Simulation summary

The (100) surface of Cu2Ni4(TeO6)(TeO3)2 (P21212) was studied in the study of adsorption in HSE06+D4 (starting from r2SCAN's structures), where its energy of adsorption of H2O from the D4-corrected HSE06 hybrid functional equals -0.54 eV.
Within hybrid DFT (HSE06), BaZn3(NH2)3ClF4 (P1, triclinic) is found to have a computed lowest direct bandgap of 5.24 eV, a computed Eg^SOC of 5.24 eV, a density ρ of 3.50 g/cm³ and a decomposition energy (negative if stable) of 41 meV/atom.
CeBiHf6Si8O32 (I-42m, tetragonal) was studied in DFT (r2SCAN), where its average volume per atom equals 11 Å^3/atom.
Within DFT (r2SCAN), SrSc3InO2 (P4/nmm) is found to have an enthalpy of formation of -2.0 eV/atom.
The (114) facet of Pt2Ge (I4/mmm, tetragonal) was studied in DFT (r2SCAN), where its WF equals 5.1 eV.
Within DFT (r2SCAN), Mn8Si2B3 (Pmmn, orthorhombic) is found to have a density ρ of 6.23 g/cm³, a decomposition energy (negative if stable) of 65 meV/atom, an energy of cohesion of 4.45 eV/atom and a N(EF) of 0.37 per eV per atom.
Within DFT (r2SCAN), the (101) surface of ZrPtSi (Pnma) is found to have a surface energy per unit area of 2.2 J/m^2.
The (130) facet of Ti3AlN (Cmcm, orthorhombic) was studied in DFT (r2SCAN), where its surface energy per unit area equals 2.1 J/m^2.